According to r²SCAN+rVV10, a top Ga atom (originally bonded to 3 N and 3 F) carrying 1 Me2amd (the surface has 1 F fewer; Me2amd = N,N'-dimethylacetamidinate) on GaN(0001):F (3 F per 4 top Ga) (A = 1.40 nm² per surface cell) (remark: the polar slab has an unscreened field) has a Bader charge of the Ga atom of 1.71 e, a combined Bader charge of the ligands of -0.37 e, an outward displacement Δz of the gallium atom of -0.07 Å, a shortest gallium–surface bond length of 1.94 Å and a CN of Ga to the surface (remaining bonds, excluding ligands) of 3.

At the r²SCAN+rVV10 level, a top Ga atom (originally bonded to 5 F) carrying 1 N2H4 on 5-fold site on the GaF3(01-12) surface (A = 2.01 nm² per surface cell) shows a Bader charge of the Ga atom of 2.14 e, a combined Bader charge of the ligands of 0.23 e, an outward displacement Δz of the gallium atom of 0.24 Å, a shortest gallium–surface bond length of 1.90 Å and a CN of Ga to the surface (remaining bonds, excluding ligands) of 5.